{"compound": "KTlRe₂O₈", "space_group": "No. 2", "method": "r²SCAN", "bulk modulus [GPa]": 25}
{"compound": "KAu₈Ga₁₄", "space_group": "No. 139", "method": "r²SCAN+rVV10", "bulk modulus [GPa]": 85}
{"compound": "RbScS₂", "space_group": "No. 166", "method": "HSE06", "lattice thermal conductivity in its best direction at 300 K by the Boltzmann equation in HSE06 [W/(m K)]": 5.19}
{"compound": "CaSnTe2", "space_group": "P4/mmm", "system": "(210) surface", "method": "r²SCAN+rVV10", "surface energy [J/m2]": 0.50}
{"compound": "Sr₃PbO₄", "space_group": "No. 42", "method": "r²SCAN", "volume [Å³/atom]": 17.4}
{"compound": "Ga₁₃O₆Se₉", "space_group": "No. 5", "method": "r²SCAN", "bulk modulus [GPa]": 30}
{"compound": "Cs₄Si₄Te₃Se₇", "space_group": "No. 9", "method": "Boltzmann equation in r²SCAN+rVV10", "share of the lattice thermal conductivity that is tunnelling between modes in r2SCAN with dispersion forces at 300 K [%]": 50, "ratio of the best direction's lattice thermal conductivity to the worst's at 300 K by the Boltzmann equation in r2SCAN": 1.51, "lattice thermal conductivity in its worst direction at 300 K by the Boltzmann equation in r2SCAN [W/(m K)]": 0.20, "mean width of the phonons, as a share of their frequency, in r2SCAN with dispersion forces at 300 K [%]": 3.8, "mean lattice thermal conductivity at 300 K by the Boltzmann equation in r2SCAN [W/(m K)]": 0.24}
{"compound": "NaAu₂Tl(213̄0)", "space_group": "No. 194", "method": "r²SCAN", "surface energy [J/m2]": 0.44}
{"compound": "NiO₂", "space_group": "No. 58", "method": "HSE06", "computed least direct gap [eV]": 0.58}
{"compound": "Ag₂Be₇Te₈", "space_group": "No. 115", "system": "temperature: 300", "method": "Boltzmann equation in r²SCAN+rVV10", "mean lattice thermal conductivity at 300 K by the Boltzmann equation in r2SCAN [W/(m K)]": 2.71, "mean width of the phonons, as a share of their frequency, in r2SCAN with dispersion forces at 300 K [%]": 2.7, "share of the lattice thermal conductivity that is tunnelling between modes at 300 K by the Boltzmann equation in r2SCAN [%]": 10.81}
{"compound": "HgCdS2", "space_group": "I-42d", "system": "temperature: 300, grain: 50", "method": "Boltzmann equation in PET-MAD, on a structure that the potential relaxed and DFT didn't", "share of the lattice thermal conductivity that is tunnelling between modes at 300 K by the Boltzmann equation in a learned potential [%]": 22.47, "share of the heat-carrying phonons' scattering that is by four-phonon collisions at 300 K by the Boltzmann equation in a learned potential [%]": 33.3, "free path beyond which half of the heat is carried at 300 K by the Boltzmann equation in a learned potential [nm]": 5.7, "lattice thermal conductivity along a at 300 K by the Boltzmann equation in a learned potential [W/(m K)]": 0.62, "lattice thermal conductivity along b at 300 K by the Boltzmann equation in a learned potential [W/(m K)]": 0.62, "lattice thermal conductivity along c at 300 K by the Boltzmann equation in a learned potential [W/(m K)]": 0.71}
{"compound": "K₃NaNi₂O₄", "space_group": "No. 12", "method": "r²SCAN+U", "density [g/cm³]": 2.92, "energy above competing phases [meV/atom]": 42}
{"compound": "CuIrO₂", "space_group": "No. 166", "method": "HSE06", "volume [Å³/atom]": 12.2}
{"compound": "Cu₂GaAlSe₄", "space_group": "No. 17", "method": "r²SCAN", "formation energy [eV/atom]": -0.66}
{"compound": "CaSO4", "space_group": "Pmn21", "method": "r²SCAN+rVV10", "computed band gap [eV]": 6.75}
{"compound": "CsKIn2Sb8", "space_group": "C2", "method": "phonons at Γ and the response to a field (r²SCAN+rVV10)", "static permittivity, as AMSET was given it": 13.2, "polar phonon's effective energy [meV]": 12}